First-principles data

According to r2SCAN, Mg5CuHg3 (P63/mcm) has a ρ_calc of 7.41 g/cm^3, an energy relative to competing phases of 49 meV atom⁻¹, a cohesive energy Ec of 1.70 eV/atom and an electronic DOS g(EF) of 0.31 per eV per atom. According to r2SCAN, CsAu3Te2 (P-3m1) has a ρ_calc of 7.57 g/cm^3, an energy relative to competing phases of 4 meV atom⁻¹ and a cohesive energy Ec of 3.03 eV/atom.